Relaxed structures from a DFT study of interstitial Ar in In3AlAs4 (P-43m)

They can include metastable forms and reference structures, such as a clean host or a free molecule. Learned potentials proposed many of the starting structures, and made any amorphous part.

A periodic cell (Al6ArAs24In18), relaxed in r2SCAN+rVV10 with forces of up to 0.19 eV/Å left:
49
Lattice="-5.9727 -5.9727 5.9727 -5.9727 5.9727 5.9727 -5.9727 0 -11.9455" pbc="T T T"
As -7.412 1.449 -7.435
In -8.986 -2.968 -6.034
Al -5.918 0.073 -6.041
In -8.962 2.984 -5.981
As -10.614 -4.639 -4.641
As -7.314 -1.332 -4.64
As -10.525 1.447 -4.553
As -4.531 1.45 -4.543
In -11.995 -2.958 -3.013
Ar -8.952 -2.994 -2.997
In -5.92 -2.96 -2.963
In -14.921 -0.007 -2.965
In -2.996 -0.008 -3.01
In -8.946 0.063 -2.995
In -11.953 2.99 -2.992
As -4.523 -1.407 -1.402
As -13.381 1.445 -1.431
As -7.389 1.449 -1.417
As -10.512 4.526 -1.434
As -10.591 -1.328 -1.349
Al -5.964 0.015 0.006
In -8.961 2.982 0.008
In -8.936 -2.961 0.052
Al -11.993 0.064 0.064
As -13.374 -1.45 1.431
As -4.529 1.427 1.425
As -7.375 -1.405 1.451
As -10.504 1.443 1.462
As -7.402 4.503 1.457
In -11.933 -2.982 2.995
In -5.972 -2.995 2.986
In -14.931 -0.055 2.983
In -8.954 -0.003 2.999
In -2.985 -0.002 2.975
In -5.971 2.948 2.986
As -7.416 -4.564 4.508
As -4.57 -1.401 4.522
As -7.413 1.428 4.549
As -4.545 4.509 4.516
As -10.486 -1.454 4.55
As -13.282 1.336 4.642
Al -6.037 5.895 5.906
In -8.94 -3.015 5.962
Al -11.888 -0.077 6.044
Al -5.98 0.016 5.971
In -8.98 2.957 5.981
As -7.422 -1.408 7.374
As -10.503 1.409 7.437
As -7.433 4.512 7.397

A periodic cell (Al6ArAs24In18, charge +2), relaxed in r2SCAN+rVV10:
49
Lattice="-5.9727 -5.9727 5.9727 -5.9727 5.9727 5.9727 -5.9727 0 -11.9455" pbc="T T T"
Al -5.963 -0.009 -11.893
As -7.422 -1.368 -10.436
As -7.614 1.234 -7.236
In -9.095 -2.872 -6.241
Al -5.54 0.058 -6.043
In -9.059 3.034 -5.939
As -7.741 -0.577 -5.424
As -10.424 -4.538 -4.562
As -10.764 1.563 -4.598
As -13.407 -1.565 -4.417
Ar -7.824 -2.611 -3.383
In -9.109 0.265 -3.141
In -2.93 -0.074 -3.003
In -11.862 -3.092 -2.937
In -14.918 -0.032 -2.93
In -5.96 2.916 -2.946
In -12.054 3.039 -2.892
As -10.464 -1.413 -1.499
As -7.42 1.338 -1.465
As -10.361 4.487 -1.522
As -4.516 -1.447 -1.418
As -13.387 1.418 -1.356
In -8.885 -2.943 -0.032
Al -11.928 -0.064 -0.002
Al -5.989 -0.057 0.002
In -8.877 2.958 0.005
As -13.299 -1.531 1.398
As -7.336 -1.499 1.43
As -10.454 1.36 1.386
As -4.619 1.453 1.381
As -10.366 -4.473 1.472
As -7.357 4.378 1.557
In -8.912 -0.112 2.947
In -14.788 -0.046 2.905
In -3.164 -0.023 2.923
In -6.042 -3.169 2.959
In -5.985 2.836 3.131
In -11.395 2.321 3.586
As -4.793 -1.413 4.42
As -10.497 -1.482 4.54
As -4.593 4.547 4.548
As -7.436 -4.621 4.595
As -7.504 1.341 4.621
As -13.366 1.147 4.793
In -8.961 -3.016 5.976
Al -6.095 -0.087 6.046
In -8.91 3.026 6.055
Al -11.865 -0.211 6.153
As -10.456 1.374 7.422

A periodic cell (Al6ArAs24In18, charge +4), relaxed in r2SCAN+rVV10:
49
Lattice="-5.9727 -5.9727 5.9727 -5.9727 5.9727 5.9727 -5.9727 0 -11.9455" pbc="T T T"
As -7.545 1.578 -7.437
As -10.317 -1.362 -7.256
In -9.254 -3.547 -6.261
Al -5.788 0.024 -6.249
As -8.255 -0.28 -5.971
Al -11.988 -0.059 -5.867
In -9.061 3.146 -5.903
As -4.581 1.337 -4.561
As -13.368 -1.565 -4.516
As -10.646 1.537 -4.542
As -10.566 -4.759 -4.418
Ar -7.905 -2.323 -3.668
In -11.756 -2.928 -3.029
In -14.866 -0.101 -2.992
In -2.952 -0.044 -3.032
In -5.917 2.916 -2.962
In -12.005 3.064 -2.911
In -9.325 0.371 -2.691
As -4.452 -1.433 -1.379
As -13.255 1.304 -1.439
As -7.336 1.353 -1.414
As -10.379 4.428 -1.441
As -10.471 -1.497 -1.29
Al -5.982 -0.12 0.034
In -8.872 -3.071 0.123
Al -11.946 -0.099 0.111
In -8.854 2.924 0.08
As -10.428 1.328 1.429
As -4.652 1.445 1.395
As -13.334 -1.51 1.5
As -7.316 -1.514 1.528
As -7.355 4.432 1.541
In -3.008 0.067 2.79
In -5.904 -3.134 3
In -14.796 -0.085 3.049
In -8.898 -0.107 3.034
In -5.969 2.904 3.114
In -11.459 2.497 3.462
As -7.41 -4.579 4.571
As -10.494 -1.491 4.565
As -7.388 1.333 4.607
As -13.335 1.268 4.729
In -8.977 -3.057 5.969
In -8.917 2.911 6.019
Al -6.052 5.904 5.986
Al -11.897 -0.165 6.102
As -10.435 1.335 7.429
As -7.429 4.501 7.426
As -10.558 -1.382 10.513

A periodic cell (Al6ArAs24In18, charge +1, atomic moments summing to 0.5 μB), relaxed in r2SCAN+rVV10:
49
Lattice="-5.9727 -5.9727 5.9727 -5.9727 5.9727 5.9727 -5.9727 0 -11.9455" pbc="T T T"
As -7.402 -1.378 -10.486
As -7.372 1.503 -7.508
In -9.061 -2.952 -6.18
Al -5.837 0.13 -6.117
In -8.94 2.973 -6.002
As -7.838 -0.795 -5.197
As -10.449 -4.554 -4.572
As -10.644 1.543 -4.605
As -4.524 1.418 -4.503
Ar -7.963 -2.814 -3.192
In -11.895 -2.946 -3.076
In -2.969 -0.07 -3.002
In -14.879 -0.035 -2.965
In -9.084 0.188 -3.047
In -12.004 3.027 -2.966
In -5.97 2.953 -2.943
As -10.486 -1.417 -1.458
As -4.546 -1.453 -1.403
As -16.466 -1.442 -1.432
As -13.349 1.42 -1.409
As -7.427 1.397 -1.426
As -10.482 4.506 -1.437
In -8.971 -3.021 0.022
Al -11.949 -0.056 0.009
Al -17.883 -0.02 0.005
Al -6.004 -0.033 0.015
In -8.937 2.979 0.033
As -13.34 -1.494 1.429
As -7.383 -1.504 1.405
As -10.492 1.367 1.427
As -4.563 1.423 1.397
As -7.378 4.375 1.576
In -6.012 -3.092 2.946
In -14.885 -0.083 2.973
In -8.906 -0.094 2.959
In -3.017 0.032 2.968
In -5.929 2.868 3.096
In -11.445 2.291 3.647
As -4.672 -1.407 4.408
As -7.406 -4.614 4.545
As -10.48 -1.483 4.554
As -7.458 1.386 4.569
As -13.395 1.07 4.876
In -8.928 -3.035 5.964
Al -6.01 -0.015 5.957
In -8.909 3.009 6.038
Al -11.853 -0.244 6.193
As -7.401 -1.442 7.37
As -10.459 1.381 7.427

A periodic cell (Al6ArAs24In18, charge +3, atomic moments summing to 0.6 μB), relaxed in r2SCAN+rVV10 with forces of up to 0.17 eV/Å left:
49
Lattice="-5.9727 -5.9727 5.9727 -5.9727 5.9727 5.9727 -5.9727 0 -11.9455" pbc="T T T"
Al -5.977 -0.019 -11.896
As -7.415 -1.384 -10.432
As -7.608 1.288 -7.273
In -9.156 -2.973 -6.251
Al -5.53 0.03 -6.052
In -9.069 3.064 -5.942
As -7.794 -0.485 -5.517
As -10.77 1.565 -4.61
As -10.452 -4.569 -4.538
As -13.406 -1.572 -4.4
Ar -7.819 -2.558 -3.444
In -9.174 0.287 -3.078
In -2.92 -0.076 -3.018
In -11.84 -3.071 -2.921
In -14.93 -0.035 -2.934
In -5.943 2.917 -2.945
In -12.05 3.034 -2.875
As -7.395 1.322 -1.477
As -10.349 4.468 -1.519
As -10.458 -1.417 -1.447
As -4.497 -1.444 -1.425
As -13.376 1.405 -1.348
In -8.847 -2.962 -0.004
Al -11.931 -0.072 0.033
Al -5.971 -0.075 -0.007
In -8.866 2.936 0.006
As -13.303 -1.541 1.411
As -10.45 1.358 1.389
As -4.626 1.454 1.366
As -10.376 -4.486 1.463
As -7.309 -1.488 1.461
As -7.349 4.376 1.541
In -14.786 -0.052 2.915
In -3.155 -0.005 2.897
In -6.024 -3.191 2.98
In -8.919 -0.11 2.954
In -5.985 2.832 3.126
In -11.399 2.345 3.568
As -4.777 -1.384 4.442
As -10.488 -1.485 4.543
As -4.606 4.553 4.542
As -7.441 -4.626 4.602
As -7.501 1.342 4.621
As -13.356 1.161 4.777
In -8.954 -3.014 5.981
Al -11.864 -0.21 6.141
Al -6.125 -0.086 6.065
In -8.916 3.024 6.051
As -10.454 1.374 7.416

A periodic cell (Al6ArAs24In18, charge +2), relaxed in r2SCAN+rVV10:
49
Lattice="-5.9727 -5.9727 5.9727 -5.9727 5.9727 5.9727 -5.9727 0 -11.9455" pbc="T T T"
As -7.45 1.405 -7.402
In -8.919 -2.882 -6.057
In -9.13 2.889 -6.06
Al -11.901 -0.062 -5.967
Al -6.014 -0.005 -5.946
As -10.576 -4.379 -4.696
As -10.549 1.366 -4.524
As -4.628 1.448 -4.521
As -13.312 4.528 -4.538
As -7.34 -1.513 -4.449
In -11.997 -3.013 -2.976
In -14.868 0.007 -2.964
In -8.986 -0.042 -3.002
In -3.025 0.053 -3.037
In -6.159 2.829 -2.974
In -11.951 2.91 -2.944
In -6.097 -3.098 -2.667
As -10.579 4.767 -1.641
As -4.498 -1.427 -1.471
As -10.604 -1.401 -1.42
As -7.654 -4.583 -1.267
As -13.336 1.351 -1.3
As -7.543 1.355 -1.306
In -8.449 3.69 -0.579
Al -5.898 0.006 -0.035
In -9.118 -2.901 0.063
Al -12.103 -0.32 0.203
Ar -10.755 2.443 0.411
As -7.233 -1.564 1.326
As -4.487 1.547 1.26
As -13.655 -1.638 1.488
As -7.31 4.629 1.505
As -10.912 0.454 2.434
In -2.957 0.069 2.849
In -15.002 0.198 2.777
In -8.435 0.07 2.854
In -5.883 2.959 2.948
In -5.852 -3.057 2.987
As -10.796 -1.247 4.316
As -4.501 -1.356 4.438
As -7.414 -4.527 4.476
As -7.274 1.489 4.613
In -8.916 -2.824 5.776
Al -5.99 -5.956 5.946
Al -11.964 0.131 6.04
In -8.912 3.047 5.958
As -7.415 -1.428 7.375
As -10.389 1.444 7.373
As -10.532 -1.388 10.466

A periodic cell (Al6ArAs24In18, charge +1, atomic moments summing to 0.5 μB), relaxed in r2SCAN+rVV10 with forces of up to 0.14 eV/Å left:
49
Lattice="-5.9727 -5.9727 5.9727 -5.9727 5.9727 5.9727 -5.9727 0 -11.9455" pbc="T T T"
As -7.367 -1.409 -10.488
As -7.438 1.377 -7.413
In -8.979 -3.053 -5.996
Al -6.005 -0.041 -5.987
In -9.08 2.86 -6.014
Al -11.932 -0.077 -5.922
As -10.544 -4.583 -4.583
As -4.575 1.381 -4.567
As -7.385 -1.503 -4.545
As -10.547 1.349 -4.508
In -12.008 -3.085 -3.057
In -8.956 -0.044 -3.001
In -2.989 0.011 -3.002
In -11.974 2.92 -2.996
In -6.007 2.924 -3.031
In -5.942 -2.754 -2.727
As -13.668 1.345 -1.721
As -10.561 -1.522 -1.51
As -7.451 1.417 -1.411
As -10.54 4.459 -1.398
As -4.501 -1.215 -1.238
Al -12.596 -0.555 -0.623
In -9.004 -3.042 -0.012
Al -0.032 0.003 -0.031
In -8.755 3.158 0.036
Al -6.013 0.115 0.118
Ar -11.583 1.342 0.6
As -13.51 -1.557 1.395
As -7.445 -1.446 1.394
As -7.245 4.729 1.434
As -4.574 1.49 1.516
As -9.601 2.255 2.37
In -15.021 -0.053 2.949
In -5.999 -2.982 2.973
In -3.026 -0.031 2.976
In -6.031 3.016 3.032
In -8.885 -0.114 3.092
As -13.427 1.438 4.432
As -7.418 -4.535 4.52
As -10.585 -1.464 4.508
As -4.551 -1.466 4.546
As -4.577 4.542 4.545
As -7.339 1.391 4.633
In -9.018 -3.036 5.935
Al -11.93 0.115 5.86
In -8.884 3.041 5.965
As -10.574 1.55 7.259
As -7.464 -1.495 7.366
In -9.219 -0.092 8.701

A periodic cell (Al6ArAs24In18, charge +1, atomic moments summing to 0.6 μB), relaxed in r2SCAN+rVV10 with forces of up to 0.18 eV/Å left:
49
Lattice="-5.9727 -5.9727 5.9727 -5.9727 5.9727 5.9727 -5.9727 0 -11.9455" pbc="T T T"
As -7.402 1.439 -7.467
In -8.979 -2.974 -6.054
Al -5.908 0.086 -6.067
In -8.951 2.961 -6.002
As -10.602 -4.656 -4.657
As -7.298 -1.337 -4.667
As -10.513 1.423 -4.571
As -4.507 1.442 -4.562
In -11.982 -2.965 -3.031
Ar -8.935 -3.011 -3.019
In -14.911 -0.026 -2.977
In -2.98 -0.025 -3.03
In -8.923 0.058 -2.995
In -11.942 2.969 -3.014
As -4.505 -1.406 -1.405
As -10.581 -1.343 -1.357
As -13.379 1.436 -1.449
As -7.369 1.446 -1.425
As -10.511 4.511 -1.447
In -8.912 -2.954 0.046
Al -5.947 0.014 0.001
Al -11.987 0.071 0.044
In -8.953 2.976 -0.001
As -13.365 -1.461 1.404
As -7.351 -1.408 1.449
As -4.511 1.417 1.414
As -10.498 1.434 1.457
As -7.381 4.487 1.45
In -11.919 -2.988 2.975
In -5.96 -3.021 2.977
In -14.898 -0.061 2.993
In -8.95 -0.018 2.987
In -2.973 -0.021 2.952
In -5.961 2.916 2.975
In -11.874 3.025 2.995
As -7.395 -4.584 4.507
As -10.468 -1.473 4.541
As -4.562 -1.413 4.499
As -7.405 1.413 4.54
As -4.537 4.487 4.495
As -13.254 1.331 4.642
Al -6.022 5.852 5.896
In -8.923 -3.037 5.952
Al -11.866 -0.099 6.036
Al -5.971 -0.008 5.954
In -8.979 2.931 5.967
As -7.413 -1.421 7.358
As -10.493 1.39 7.428
As -7.429 4.487 7.38

A periodic cell (Al6ArAs24In18), relaxed in r2SCAN+rVV10:
49
Lattice="-5.9727 -5.9727 5.9727 -5.9727 5.9727 5.9727 -5.9727 0 -11.9455" pbc="T T T"
As -7.409 1.425 -7.451
In -8.965 -3.015 -6.014
Al -6.022 -0.045 -6.037
In -8.956 2.995 -6.047
As -10.614 1.506 -4.668
As -10.512 -4.562 -4.568
As -7.414 -1.461 -4.624
As -4.642 1.301 -4.476
In -9.08 0.125 -3.138
In -11.961 -3.001 -3.041
In -2.936 -0.035 -2.98
In -11.975 2.996 -2.993
As -10.568 -1.463 -1.476
Ar -7.489 -1.542 -1.547
As -4.454 -1.482 -1.458
As -13.4 1.41 -1.486
As -7.415 1.495 -1.48
As -10.522 4.537 -1.463
Al -11.993 -0.051 -0.089
Al -5.925 0.018 0.017
In -8.947 3.016 -0.041
In -9.084 -3.147 0.107
As -10.433 1.303 1.286
As -13.392 -1.444 1.382
As -4.523 1.445 1.432
As -7.39 4.526 1.413
As -7.4 -1.495 1.481
In -11.795 2.838 2.831
In -11.957 -2.951 2.959
In -5.946 -3.02 2.996
In -14.929 -0.028 2.956
In -8.933 -0.038 2.977
In -2.991 -0.017 2.969
In -5.976 2.98 2.977
As -7.383 -4.561 4.537
As -10.501 -1.444 4.517
As -4.536 -1.446 4.522
As -13.363 1.352 4.513
As -7.408 1.42 4.509
In -8.953 -3.006 5.932
Al -11.947 -0.043 5.938
Al -6.002 -0.031 5.909
In -8.927 2.956 5.976
Al -5.965 5.956 5.963
As -7.412 -1.444 7.355
As -10.527 1.413 7.363
As -7.406 4.543 7.39
In -8.972 -0.012 8.896
As -10.52 -1.419 10.474

A periodic cell (Al6ArAs24In18, charge +2), relaxed in r2SCAN+rVV10:
49
Lattice="-5.9727 -5.9727 5.9727 -5.9727 5.9727 5.9727 -5.9727 0 -11.9455" pbc="T T T"
In -8.336 -0.512 -8.382
As -10.521 -1.451 -7.387
As -7.182 1.476 -7.184
In -9.015 2.965 -5.99
Al -11.908 5.95 -5.95
In -8.983 -3.029 -5.92
Al -11.885 -0.002 -5.906
Al -5.842 -0.006 -5.802
As -10.519 -4.571 -4.513
As -7.354 -1.464 -4.516
As -10.386 1.358 -4.46
As -4.55 1.473 -4.384
In -11.94 -2.968 -3.04
In -11.89 2.906 -3.018
In -8.836 -0.1 -2.867
In -14.909 -0.047 -2.945
In -3.024 0.093 -2.836
As -4.482 -1.601 -1.495
As -10.582 4.59 -1.468
As -10.53 -1.442 -1.408
As -13.38 1.448 -1.435
As -7.251 1.647 -1.284
In -9.048 -3.07 0.005
Al -5.982 -0.461 0.001
Al -11.957 0.019 -0.026
In -9.052 3.112 -0.016
As -5.461 1.794 0.504
As -13.465 -1.369 1.346
As -10.475 1.427 1.346
As -7.593 4.764 1.384
As -7.488 -1.594 1.494
Ar -3.386 1.884 2.513
In -11.989 -2.811 2.9
In -8.873 0.103 2.909
In -11.93 2.875 2.928
In -6.281 3.125 2.855
In -5.946 -3.065 3.012
In -14.931 0.008 3.011
As -10.594 -1.174 4.381
As -7.313 1.418 4.538
As -13.409 1.463 4.533
As -4.617 4.478 4.473
As -7.395 -4.526 4.646
In -9.077 -2.804 5.657
Al -11.987 0.086 5.978
In -8.951 2.867 5.995
As -7.462 -1.452 7.336
As -10.498 1.374 7.449
As -7.366 4.463 7.365

A periodic cell (Al6ArAs24In18, charge +1, atomic moments summing to 0.6 μB), relaxed in r2SCAN+rVV10 with forces of up to 0.18 eV/Å left:
49
Lattice="-5.9727 -5.9727 5.9727 -5.9727 5.9727 5.9727 -5.9727 0 -11.9455" pbc="T T T"
As -7.378 -1.406 -10.516
As -10.485 -1.475 -7.421
As -7.427 1.424 -7.433
In -8.938 -3.038 -6.013
Al -5.997 0.009 -6.023
In -8.995 2.942 -6.001
Al -11.898 -0.107 -5.942
As -10.505 -4.559 -4.582
As -7.433 -1.412 -4.614
As -10.518 1.394 -4.554
As -4.578 1.449 -4.599
As -13.373 -1.485 -4.542
In -11.945 -3.05 -3.019
In -6.027 -2.95 -3.05
In -8.955 -0.02 -3
In -3.004 0.073 -3.033
In -11.949 2.958 -3.024
As -10.529 -1.473 -1.498
As -13.386 1.399 -1.498
As -7.427 1.448 -1.469
As -10.556 4.564 -1.49
As -16.469 -1.407 -1.433
As -4.648 -1.328 -1.365
Al -12.015 -0.095 -0.106
In -8.996 3.013 -0.1
In -8.965 -2.992 -0.045
Al -6.04 0.089 0.042
As -10.621 1.327 1.295
As -7.319 4.643 1.291
As -13.42 -1.468 1.381
As -7.407 -1.455 1.402
As -4.543 1.44 1.444
In -11.962 -2.971 2.948
In -14.935 -0.02 2.942
In -5.97 -2.992 2.968
In -8.966 -0.041 2.954
In -2.998 -0.015 2.974
Ar -8.962 2.998 2.96
In -5.926 3.025 2.977
As -7.397 -4.54 4.526
As -10.517 -1.45 4.518
As -13.393 1.446 4.465
As -7.311 1.343 4.618
Al -11.894 0.092 5.87
In -8.968 -3.004 5.956
In -8.947 3.022 6.01
As -10.502 1.444 7.377
In -8.966 -0.02 8.899
Al -11.943 0.001 11.922

A periodic cell (Al6ArAs24In18, charge +1, atomic moments summing to 0.5 μB), relaxed in r2SCAN+rVV10 with forces of up to 0.12 eV/Å left:
49
Lattice="-5.9727 -5.9727 5.9727 -5.9727 5.9727 5.9727 -5.9727 0 -11.9455" pbc="T T T"
As -7.447 1.43 -7.405
In -8.833 -3.113 -5.953
In -8.996 3.017 -5.969
Al -5.986 0.071 -5.933
Al -12.494 0.632 -5.404
As -13.33 -1.464 -4.57
As -7.437 -1.392 -4.557
As -10.525 -4.497 -4.538
As -4.538 1.454 -4.509
As -10.528 1.613 -4.331
In -6.009 -2.959 -2.98
In -8.993 -0.02 -2.951
In -2.972 0.011 -2.983
In -6.017 2.949 -2.982
In -11.92 -2.964 -2.907
In -11.974 3.139 -2.799
As -16.417 -1.394 -1.499
As -4.646 -1.309 -1.451
As -10.454 -1.476 -1.365
As -13.25 1.308 -1.41
As -7.467 1.454 -1.406
As -10.5 4.663 -1.344
Al -17.798 0.059 -0.11
Al -6.018 0.076 0.028
In -9.012 2.996 0.029
In -8.898 -3.009 0.064
Al -11.869 -0.073 0.057
As -13.385 -1.445 1.444
As -7.417 4.526 1.439
As -7.379 -1.389 1.485
As -10.527 1.437 1.477
As -4.54 1.434 1.481
In -2.656 0.017 2.658
In -6.001 -3.106 2.89
In -14.934 0.026 2.968
In -8.982 -0.003 3.037
In -5.982 3.021 3.027
As -3.65 -2.283 3.652
As -10.549 -1.474 4.508
As -13.374 1.428 4.542
As -7.41 -4.517 4.56
As -7.608 1.623 4.583
Ar -4.858 -0.036 4.839
Al -11.98 -0.078 5.908
In -9.014 -2.972 5.963
In -9.164 3.142 6.002
As -7.176 4.471 7.172
As -10.54 1.319 7.302
In -8.911 0.008 8.912

A periodic cell (Al6ArAs24In18), relaxed in r2SCAN+rVV10:
49
Lattice="-5.9727 -5.9727 5.9727 -5.9727 5.9727 5.9727 -5.9727 0 -11.9455" pbc="T T T"
Al -5.972 0.002 -11.914
As -7.403 1.449 -7.421
As -10.431 -1.319 -7.307
Al -6.004 0.012 -5.984
In -8.971 2.997 -6.004
In -8.948 -2.99 -5.942
Al -11.955 0.043 -5.928
As -4.595 1.411 -4.559
As -10.509 -4.546 -4.54
As -7.397 -1.425 -4.544
As -10.515 1.477 -4.534
As -13.353 4.535 -4.521
In -11.956 -2.994 -3.018
In -14.895 -0.02 -2.961
In -8.944 0.033 -3.028
In -5.99 2.973 -3.019
In -3.111 -0.164 -2.87
In -11.933 3.001 -2.949
As -10.605 -1.322 -1.521
As -7.406 1.433 -1.451
As -13.384 1.45 -1.417
As -10.514 4.558 -1.413
As -4.64 -1.524 -1.315
In -9.084 -2.872 -0.145
Al -11.979 0.032 0.019
Al -6.01 0.042 0.032
In -8.97 2.954 -0.017
As -13.384 -1.441 1.404
As -7.404 -1.385 1.436
As -10.516 1.425 1.429
As -4.527 1.436 1.424
As -7.417 4.443 1.445
Ar -7.491 -4.457 1.524
In -14.94 -0.029 2.953
In -8.949 0.017 2.985
In -2.957 0.024 2.957
In -11.963 2.964 2.958
In -5.952 2.958 2.996
In -5.822 -2.877 3.116
As -10.489 -1.47 4.503
As -13.407 1.423 4.461
As -7.391 1.428 4.548
As -7.387 -4.566 4.592
Al -11.897 -0.064 5.929
In -8.937 -2.998 5.972
In -8.911 2.962 6.008
As -7.4 -1.428 7.396
As -10.428 1.421 7.439
As -10.527 -1.418 10.515

A periodic cell (Al12ArAs48In36), relaxed in r2SCAN+rVV10:
97
Lattice="5.9727 11.9455 5.9727 5.9727 5.9727 -11.9455 -5.9727 11.9455 -5.9727" pbc="T T T"
As 1.413 16.484 -13.361
Al 0.008 11.962 -11.949
In 2.993 14.939 -11.944
Al -0.004 17.927 -11.944
In 2.994 20.922 -11.881
As 4.522 10.543 -10.535
As 1.432 13.387 -10.523
As -1.43 16.499 -10.52
As 4.558 16.468 -10.5
As 1.42 19.348 -10.508
As 4.562 22.494 -10.495
In 0.003 8.97 -8.964
In 5.904 8.973 -8.963
In 2.978 11.962 -8.956
In 0.006 14.947 -8.972
In 3.016 17.932 -8.979
In 5.987 20.915 -8.955
In 5.964 26.883 -8.963
In 5.971 14.923 -8.936
In 2.983 23.912 -8.95
As 4.525 7.401 -7.39
As 1.427 10.526 -7.405
As -1.415 13.373 -7.423
As 4.512 13.403 -7.389
As 1.454 16.509 -7.441
As 7.4 16.493 -7.398
As 4.557 19.36 -7.406
As 1.432 22.477 -7.399
As 7.405 22.479 -7.401
As 4.544 25.333 -7.396
As 7.301 10.63 -7.301
Al 0.076 17.993 -6.052
In 2.985 2.997 -5.971
Al -0.001 5.989 -5.967
In 2.977 8.973 -5.969
Al 0.004 11.955 -5.979
In -2.99 14.943 -6.044
In 8.933 14.921 -5.966
In 2.973 14.968 -5.973
Al 5.976 17.927 -5.974
In 3.016 20.937 -5.984
In 8.954 20.908 -5.983
Al 5.898 12.019 -5.901
As -1.323 16.602 -4.651
As -1.414 10.511 -4.563
As -4.648 13.278 -4.648
As 1.44 13.376 -4.555
As 1.47 19.376 -4.568
As 1.424 7.415 -4.543
As 4.509 10.536 -4.523
As 7.38 13.402 -4.505
As 4.548 16.504 -4.544
As 10.486 16.471 -4.546
As 7.402 19.356 -4.547
As 4.562 22.484 -4.548
In -2.985 5.985 -2.988
In 2.991 5.991 -2.997
In 0.003 8.967 -2.983
In 5.976 8.995 -3.003
In -2.985 11.889 -2.987
In 2.971 11.959 -2.961
Ar -2.985 14.94 -2.992
In 0.068 14.949 -2.982
In 5.965 14.964 -2.96
In 2.998 17.939 -2.993
In 8.952 17.922 -2.99
In 0.01 20.895 -3.016
In 2.986 23.896 -2.997
As 1.413 4.57 -1.453
As 4.56 7.43 -1.465
As 1.429 22.444 -1.462
As -1.43 7.412 -1.433
As 1.45 10.496 -1.418
As 4.542 13.387 -1.419
As 1.454 16.521 -1.413
As 7.4 16.511 -1.413
As -1.413 19.373 -1.416
As 4.552 19.36 -1.431
As -1.326 13.283 -1.328
Al -0.005 5.985 -0.007
In 3.012 8.95 -0.005
Al 5.973 11.954 0.001
In 2.993 14.941 0.011
Al 0.008 17.935 0.005
In 2.985 20.909 -0.011
Al 0.07 11.885 0.067
As 1.417 7.422 1.414
As 4.55 10.521 1.424
As 1.45 13.381 1.449
As 7.4 13.384 1.427
As 4.546 16.506 1.429
As 1.432 19.362 1.431
In 2.991 6.047 2.983
In 2.987 11.941 2.984
In 5.964 14.936 2.979
As 4.525 13.377 4.523
Al 5.906 11.877 5.903

A periodic cell (Al12ArAs48In36, charge +2), relaxed in r2SCAN+rVV10:
97
Lattice="5.9727 11.9455 5.9727 5.9727 5.9727 -11.9455 -5.9727 11.9455 -5.9727" pbc="T T T"
In 2.964 17.916 -14.944
As 4.475 13.411 -13.398
As 1.396 16.513 -13.374
As 4.499 19.099 -13.108
Al 5.859 11.978 -11.958
In 2.982 8.969 -11.923
Al 0.028 11.971 -11.926
In -2.985 14.932 -11.924
In 2.963 14.971 -11.947
Al -0.034 17.922 -11.944
In 2.983 20.932 -11.905
Al 5.926 23.857 -11.918
Al 6.027 17.766 -11.768
As 7.173 13.539 -10.555
As 4.526 10.527 -10.491
As 1.439 13.41 -10.508
As -1.436 16.499 -10.494
As 1.426 19.311 -10.497
As 4.549 22.436 -10.463
As 7.355 25.318 -10.535
As 4.536 16.407 -10.423
In 8.834 12.266 -9.063
In 3.001 5.98 -8.95
In 5.998 8.985 -8.962
In 2.964 11.958 -8.952
In 0.009 14.952 -8.954
In 3.074 17.965 -8.967
In 8.915 23.905 -8.975
In 0.009 8.965 -8.918
In -2.976 11.974 -8.93
In 8.965 17.895 -8.908
In 0.096 20.866 -8.898
In 6.019 20.894 -8.926
In 2.987 23.88 -8.925
In 5.951 26.869 -8.946
In 5.872 14.928 -8.774
As 7.48 10.567 -7.461
As 1.576 16.447 -7.457
As 4.559 7.428 -7.411
As 1.412 10.558 -7.371
As -1.411 13.427 -7.371
As 10.5 19.334 -7.361
As 4.592 19.358 -7.366
As 7.412 22.477 -7.379
As 4.539 25.314 -7.372
As 4.52 13.27 -7.292
As 7.411 16.476 -7.345
As 1.442 22.436 -7.325
In -3.13 15.059 -6.278
In 2.984 8.971 -6.001
Al 0.423 17.974 -5.999
Al -0.042 11.936 -5.928
Al 6.039 11.881 -5.933
Al -5.944 11.975 -5.945
In 3.059 14.938 -5.91
In 8.993 14.928 -5.94
Al 6.011 17.927 -5.93
In 3.113 20.965 -5.93
As -1.796 17.386 -5.423
As 1.396 7.454 -4.583
As -4.487 13.466 -4.591
As 4.595 10.413 -4.506
As -1.454 10.508 -4.525
As 1.47 13.339 -4.541
As 7.429 13.355 -4.523
As 4.612 16.476 -4.502
As 10.54 16.508 -4.532
As 1.573 19.439 -4.472
As 7.41 19.366 -4.506
As 4.605 22.524 -4.486
Ar -1.901 15.336 -3.39
In 2.888 5.969 -3.067
In -0.018 8.962 -2.971
In 3.079 11.895 -3.002
In 3.062 17.898 -2.972
In 0.017 20.929 -2.959
In 6.024 14.907 -2.943
In 0.492 14.319 -2.373
As 1.201 4.621 -1.586
As 1.426 10.548 -1.457
As 4.556 13.366 -1.411
As 1.435 16.509 -1.417
As 7.425 16.498 -1.408
As -1.413 19.342 -1.443
As 4.544 19.356 -1.396
As 1.439 22.49 -1.41
As 4.364 7.227 -1.246
In 2.905 9.032 0.044
Al 5.962 11.934 0.036
In 3.016 14.937 0.032
Al 5.975 17.916 -0.005
In 2.961 20.901 0.009
As 7.4 13.365 1.437
As 4.517 16.521 1.417
As 4.539 10.505 1.458
As 1.465 13.357 1.464
In 5.855 14.867 2.917
